DFT results

compound, case, theory, remark, result
freestanding (011)-oriented monoclinic HfO₂ (P21/c) thin film with a thickness of 8 cation layers, "NH substituted for O on both faces, 3 per face per 37 Å² cell", r2SCAN+rVV10, not checked against measurements, ⟨M–NH⟩ bond length for surface NH shared by 3 metal centers 2.29 Å; mean Bader charge qB of surface NH species shared by 3 metal centres -1.25 e; ⟨M–NH₂⟩ bond length for surface NH₂ shared by 2 metal centers 2.30 Å; mean Bader charge qB of surface NH₂ species shared by 2 metal centres -0.62 e; mean bond distance from surface O to its 3 nearest-neighbor cations 2.11 Å; mean Bader charge of 3-coordinate oxygen at the surface -1.33 e
free-standing (101) slab of tetragonal (P42/nmc) ZrO₂ with 5 cation layers, "indexing cell 3.6 Å × 3.6 Å × 5.2 Å, O-to-NH substitution density of 2 per 45 Å² per side", r2SCAN+rVV10, not checked against measurements, ⟨M–NH⟩ bond length for surface NH shared by 3 metal centers 2.33 Å; mean Bader charge qB of surface NH species shared by 3 metal centres -1.24 e; mean bond distance from surface O to its 3 nearest-neighbor cations 2.21 Å; mean Bader charge of 3-coordinate oxygen at the surface -1.35 e; mean bond distance from surface O to its 4 nearest-neighbor cations 2.22 Å; mean Bader charge of 4-coordinate oxygen at the surface -1.34 e